First-principles data

1. diamond cubic Si (Fd-3m), Ge on Si's site next to Zn on Si's site, charge 0, spin 1, about Cs symmetry, nucleus: Si with 3 Si at 2.35 to 2.36 Å and 1 Ge at 2.40 Å, 2.4 Å from the atom with the most spin, mean of 2 alike: r2SCAN on HSE06 geometries (remark: the ground state is unsure) net spin on the atom (in its Voronoi cell) 0.041 electrons
2. beta-Si3N4, H–vacancy complex (H_i–V_N), charge -3, spin 1/2, on the N site with 3 Si at a mean 1.74 Å, about Cs symmetry, nucleus: Si with 4 N at 1.69 to 1.77 Å, 3.41 Å from the atom with the most spin: PBEsol on HSE06 geometries net spin on the atom (in its Voronoi cell) 0.015 electrons